Simulation summary

HSE06+SOC gives holes in YAg2SbS4 (space group P2/m) a Seebeck coefficient at 900 K (doping 1e+18 per cm³) of 506 μV/K, a Seebeck coefficient at 900 K (doping 1e+19 per cm³) of 432 μV/K, a Seebeck coefficient at 900 K (doping 1e+20 per cm³) of 257 μV/K and a Seebeck coefficient at 900 K (doping 1e+21 per cm³) of 106 μV/K.
DFT-r2SCAN gives ZrO2 (zirconia) (space group Pca21) (300 K) a median free path (heat carriers) of 31 nm, a median speed (heat carriers) of 3.7 km/s and a median lifetime (heat carriers) of 7.2 ps.
DFT-r2SCAN predicts that Hf4BiAsP2 (space group P-6m2) has a highest phonon energy of 49 meV.
HSE06+SOC predicts that electrons in Hf2ZrPd4Sb4 (space group I-42m) has a Seebeck coefficient at 300 K (doping 1e+18 per cm³) of -483 μV/K, a Seebeck coefficient at 300 K (doping 1e+19 per cm³) of -297 μV/K, a Seebeck coefficient at 300 K (doping 1e+20 per cm³) of -164 μV/K and a Seebeck coefficient at 300 K (doping 1e+21 per cm³) of -62 μV/K.